Computed values

Au on S's site in free-standing monolayer 2H-WS2 by r2SCAN+rVV10 → most stable charge state for EF at midgap 0.00 e
rutile TiO2 supercell (8 formula units) containing 2 oxygen vacancies and 2 Pb substituting for Ti, lowest in energy of the arrangements tried, relaxed to σij = 0, Cm space group, indexed on the ideal rutile cell with a ≤ b by DFT-LDA (remark: not checked against measurements; the rutile cell is probably only metastable; the rutile cell is partly reconstructed) → length of lattice vector a 4.591 Å, lattice parameter b 4.591 Å, lattice constant c 3.004 Å, cell volume divided by the number of formula units 31.62 Å3, maximum deviation from 90° of the angles between lattice vectors 2.9 °
bare (-111) surface of monoclinic ZrO2, C atom (bonded to O and Mo; one of 5 alike) of intact adsorbed Mo(CO)6, surface concentration Γ = 0.75 nm⁻² by PBEsol ΔSCF on r2SCAN+rVV10 geometries (remark: not checked against measurements) → core-level C 1s binding-energy shift (relative to C bonded to O and Mo in gaseous hexacarbonylmolybdenum) -1.48 eV
La,H-codoped polar orthorhombic ZrO2 (Pca2₁) with La on 6.25% of cation sites and H on 3.12% of anion sites, no applied stress, random alloy modelled by one Zr30La2O62H2 SQS, single-domain, axis convention: 1 the longest axis, 3 parallel to P on the fluorite-referenced branch by r2SCAN+rVV10 (remark: not checked against measurements) → elastic stiffness C44 85 GPa, elastic stiffness C55 81 GPa, elastic stiffness C66 113 GPa
H-terminated Si(001)-(2×1) under +3.0% biaxial strain, neutral Ga atom on Si's site, in-plane supercell area 2.51 nm² by RPBE//r2SCAN+rVV10 (remark: r2SCAN+rVV10 missed its lab check) → E_seg(9→6), negative = favourable 0.00 eV, segregation energy from the ninth atomic layer to the top atomic layer, with that site's H gone to the gas as ½ H2 (negative if favourable) -0.33 eV
SiH2Cl2 on the unpassivated (111) face of bixbyite-phase In2O3, non-dissociative adsorption, θ = 0.56 nm⁻² by r2SCAN+rVV10 (remark: at best metastable, as a reacted form is lower in r2SCAN+rVV10) → net QTAIM charge of the adsorbate 0.11 e, vacuum level shift upon adsorption 0.81 eV
hexagonal carborundum (space group P63mc), Sc on Si's site at the single Shockley stacking fault (4,2) on (0001), 6H polytype, Zhdanov symbol read towards the Si-terminated face, charge state q = -1 by PBEsol on r2SCAN geometries (remark: not checked against measurements) → dopant segregation energy at the site closest to the fault plane, taken from the side of the polar fault with the lower dopant energy, negative values meaning segregation is favored 0.129 eV, dopant segregation energy at the most favorable site near the fault, taken from the side of the polar fault with the lower dopant energy, negative values meaning segregation is favored -0.064 eV
magnesia, point defect C_Mg, charge state +2, C relaxed off-center by GGA-PBEsol → C self-force constant along the softest principal axis 18.8 eV/Å², on-site force constant of C along the intermediate principal axis 66.2 eV/Å², on-site force constant of C along the stiffest direction 66.2 eV/Å²
OH adsorbed on bare α-MoO3(010), coverage 0.77 per nm², intact by r2SCAN+rVV10 → net QTAIM charge of the adsorbate -0.01 e, vacuum level shift upon adsorption -0.19 eV, adsorbate magnetic moment, Hirshfeld spin analysis, magnitude 0.95 Bohr magnetons
free pair of neutral potassium and lead atoms, lowest electronic state found, unrestricted calculation by scalar-relativistic r2SCAN → Nα − Nβ at R = 0.3 Å 1, Nα − Nβ at R = 0.35 Å 1, Nα − Nβ at R = 0.4 Å 1, Nα − Nβ at R = 0.45 Å 1, Nα − Nβ at R = 0.5 Å 3, Nα − Nβ at R = 0.6 Å 5
α-AlF3(11-20), reaction Al(py)* + 3 F* → Al vacancy + AlF3(py)(g) (py = pyridine) at a top Al atom (originally bonded to 5 F), 1.39 nm² slab cell by rev-vdW-DF2//r2SCAN+rVV10 (remark: not checked against measurements) → energy to desorb the etch product 3.56 eV
free pair of neutral carbon and potassium atoms, classical trajectories on the repulsive branch of the lowest potential curve found, at the stated c.m. energy by scalar-relativistic r2SCAN (remark: not checked against measurements) → MTCS at 100 eV 2.05 Å², MTCS at 300 eV 1.12 Å², MTCS at 1000 eV 0.451 Å², MTCS at 3000 eV 0.174 Å²
clean Ge(001)-(2×1), reaction Ge2H6(g) → Ge2H5* + H* (dissociative adsorption) at neighbouring atoms of two dimers in one row (bare Ge and bare Ge), in-plane supercell area 2.56 nm² by rev-vdW-DF2//r2SCAN+rVV10 (remark: r2SCAN+rVV10 missed its lab check on barriers) → activation barrier relative to the adsorbed state 0.50 eV, transition-state energy relative to the separated reactants 0.00 eV, reverse barrier 1.32 eV, maximum uphill energy along the reaction pathway, from any state to any later one 0.50 eV
the aqueous oxidation of the Si-Si bond of Si(OSiH3)(SiH3)2-SiH3 (a cluster model of silicon under its native oxide) by HO2⁻, 3 further explicit waters, etchant at 1 mol/L, multistep oxidation by ωB97M-V/SMD//B3LYP-D4 (remark: this method missed its lab check; rough, as its top isn't a saddle) → effective activation Gibbs energy at 25 °C (maximum rise above the lowest preceding minimum, reactants included) 22.2 kJ/mol, lg(k/s⁻¹) per bond from Eyring theory at 25 °C and c(etchant) = 1 mol/L 8.9
elemental silicon, point defect Er_Si, q = +1, Er relaxed off-site, no electron–phonon scattering, defect density 1e20 cm⁻³ by r2SCAN + T-matrix and Boltzmann transport (remark: this method missed its lab check on dopants that give free carriers; rough, as its electronic state depends on the k-points; sensitive to a small gap between the defect's levels) → kL (T = 300 K, boundary scattering length 20 nm) 11.5 W/(m K), kL (T = 300 K, boundary scattering length 100 nm) 19.3 W/(m K), kL (T = 300 K, boundary scattering length 1000 nm) 25.8 W/(m K)
amorphous Al2O3 with 7.2 OH per 100 Å² of surface, reaction O-H* + PH3 → O-PH2* + H2, in-plane cell area 1.11 nm² by rev-vdW-DF2//r2SCAN+rVV10 (remark: r2SCAN+rVV10 missed its lab check on barriers; one patch of a glass that a learned potential made; other bonds change too; the slab has a lower form) → transition-state energy relative to the separated reactants 1.89 eV